DFT results

With r²SCAN, we obtain for Ca1 Cd1 Mg1 N2 (P3m1) an enthalpy of formation of -0.6 eV/atom. Calculations on Fe1 Ir6 Sc1 (Fm3̄m) with r²SCAN yield an enthalpy of formation of -0.4 eV/atom. Calculations on Ag1 La1 Pb2 (P4/nmm) with r²SCAN yield an enthalpy of formation of -0.4 eV/atom. Calculations on Bi1 Er1 O3 (R3c) with r²SCAN yield an enthalpy of formation of -2.6 eV/atom. With r²SCAN, we obtain for ordered ZnTe₀.₂₅S₀.₇₅ (I4̄2m) an enthalpy of formation of -0.8 eV/atom. Calculations on Nb1 S2 Sn1 (P6̄m2) with r²SCAN yield an enthalpy of formation of -1.0 eV/atom. Calculations on rock-salt ZrAs with r²SCAN yield an enthalpy of formation of -1.3 eV/atom. With r²SCAN, we obtain for B2 Ge1 O5 (C222₁) an enthalpy of formation of -2.2 eV/atom. Calculations on Ta2VN3 (P-62m) with r²SCAN yield an enthalpy of formation of -1.3 eV/atom. Calculations on O6 Pb1 Sr1 Ti2 (Pmc2₁) with r²SCAN yield an enthalpy of formation of -3.0 eV/atom. With r²SCAN, we obtain for As1 Cu2 K1 S4 (I4̄2m) an enthalpy of formation of -0.5 eV/atom. Calculations on Al2 Mg6 Si1 (P6̄2m) with r²SCAN yield an enthalpy of formation of 0.0 eV/atom.